{"compound": "a-In–Ga–Zn–O with cation ratio In:Ga:Zn = 3:1:1", "system": "Zn atom (bonded to 5 O; 3.12 Å from the defect) at interstitial H (charge -1; as a hydroxyl; nearest metals In at 2.7 Å, In at 2.8 Å, In at 2.9 Å, In at 3.0 Å and Zn at 3.1 Å)", "method": "HSE06 on r²SCAN geometries", "remark": "such values missed their lab check; a learned potential made the glass; metals trap two of the electrons, and in HSE06 such forms are almost never as stable as charge +1; includes a lasting rearrangement of the glass", "quadrupole coupling C_Q of ⁶⁷Zn [MHz]": 18.8}
{"compound": "reaction Ru(EtCp)(dmpd)* → Ru(EtCp)* + dmpd* on Ru(10-15)", "system": "dmpd: 2,4-dimethylpentadienyl", "method": "r²SCAN+rVV10//rev-vdW-DF2", "remark": "the same calculation in rev-vdW-DF2 missed its lab check; the barrier may be far too high, as the path may not begin at the reactant's lowest pose", "activation barrier from the adsorbed reactant [eV]": 0.57, "energy of the transition state relative to the gas-phase reactant [eV]": -4.13}
{"compound": "surface reaction between MoOCl3* and Si(CH3)3* giving MoOCl2* and SiCl(CH3)3* on molybdenum (110)", "method": "optB88-vdW//rev-vdW-DF2", "remark": "the same calculation in rev-vdW-DF2 missed its lab check; only an estimate, as no saddle converged", "activation barrier from the separately adsorbed reactants [eV]": 1.87}
{"compound": "amorphous Si3N4 with 4.3 NH2 and 4.3 NH per nm²", "system": "reaction N-H* + WCl5 → N-WCl4* + HCl at a full inhibitor layer of acetylacetone (enol) (bound by Hacac + NH2* → C5H7O2* + NH3; 3.4 per nm²), less one molecule per cell,, 1.16 nm² cell, gas at 10 Pa", "method": "transition-state theory on r²SCAN+rVV10", "remark": "not checked against measurements; from a constrained structure, not a true saddle; its edge-sharing tetrahedra may be unusually reactive; one patch of a glass that a learned potential made; the slab has a lower form; the true top may be higher; with estimated vibrations", "log10 of the net rate per site in s⁻¹, ignoring competing reactions (250 °C)": -6.6, "log10 of the net rate per site in s⁻¹, ignoring competing reactions (400 °C)": -4.3, "log10 of the net rate per site in s⁻¹, ignoring competing reactions (550 °C)": -3.9}
{"compound": "copper dialuminide", "space_group": "I4/mcm, no. 140", "system": "Ar interstitial, preferred site, Ar with 8 Al and 4 Cu as neighbors, host Al displaced from regular lattice positions", "method": "r2SCAN meta-GGA", "remark": "rough, from a coarse k-mesh", "relaxation volume [Å³]": 38.6}
{"compound": "amorphous In-Ga-Zn oxide (In:Ga:Zn = 2:1:1)", "system": "O atom (neighbours Zn at 1.98 Å (which has 5 O), In at 2.02 Å (5 O), In at 2.15 Å (6 O); 3.02 Å from the defect) at an O vacancy (charge 0; the missing O was bonded to 2 In and 1 Ga; nearest metals Ga at 1.6 Å, In at 1.9 Å, In at 2.6 Å, Zn at 2.7 Å and Zn at 2.9 Å), 1 eV broadening, energy scale calibrated to ZnO's measured peak", "method": "r²SCAN with a full core hole", "remark": "not checked against measurements; a learned potential made the glass", "peak cross-section of the O K-edge absorption (1st of 3 peaks) [Mb]": 0.71, "peak cross-section of the O K-edge absorption (2nd of 3 peaks) [Mb]": 0.61, "peak cross-section of the O K-edge absorption (3rd of 3 peaks) [Mb]": 0.66}
{"compound": "gaseous MgClBr", "system": "name: bromochloromagnesium", "method": "CCSD(T)//ωB97X-D3(BJ)", "remark": "not checked against measurements", "adiabatic ionization energy [eV]": 10.80, "vertical electron affinity [eV]": 0.51, "adiabatic electron affinity [eV]": 1.11, "anion vertical detachment energy [eV]": 1.87}
{"compound": "polar dissociation of an isolated MoCl(CO)2 molecule to MoCl(CO)⁻ and CO⁺ by electron impact", "method": "CCSD(T)//ωB97X-D3(BJ)", "remark": "not checked against measurements; a ground state's spin is unsure", "thermochemical threshold energy at 0 K [eV]": 13.74}